{"formula": "InAg₃Mg₂", "sg": "#164", "case": "(10-10) face, 8.1 Å thick", "xc": "vdW-DF-cx", "remark": "doubtful: it includes the strain energy of another functional's geometry", "surface energy σ [J m-2]": 1.1}
{"formula": "TiTaNb2Co8", "sg": "P-4m2", "case": "neutral Nb vacancy, 24-atom cell", "xc": "r²SCAN", "remark": "doubtful", "DOS within ~0.4 eV of E_F [states/eV per atom]": 1.086, "spin polarization near the Fermi level [%]": -18.90, "total magnetization of the cell [μB]": 22.34, "maximum spin magnetic moment on a single atom [μB]": 1.630}
{"formula": "SrYSb", "sg": "I4/mmm", "xc": "r²SCAN", "DOS within ~0.2 eV of E_F [states/eV per atom]": 0.997}
{"formula": "SnGeSi2O8", "sg": "P1", "xc": "DFT-LDA", "remark": "doubtful: it includes the strain energy of another functional's geometry", "formation energy [eV atom⁻¹]": -2.3}
{"formula": "CaSO", "sg": "#44", "xc": "r²SCAN", "calculated VBM–CBM gap [eV]": 1.7}
{"formula": "Ti₃SiO₈", "sg": "#8", "case": "neutral missing oxygen atom (V(O)) (site 6 of 8), 36-atom supercell", "xc": "r2SCAN+rVV10", "total magnetization of the cell [μB]": 2, "maximum spin magnetic moment on a single atom [μB]": 0.361}
{"formula": "Cd5S3Te2", "sg": "R3m", "case": "(11-20) surface, 8.6 Å film", "xc": "HSE", "ionisation energy [eV]": 6.0}
{"formula": "SnIn₂CuAu₂", "sg": "#160", "xc": "HSE", "DOS within ~0.4 eV of E_F [states/eV per atom]": 0.305}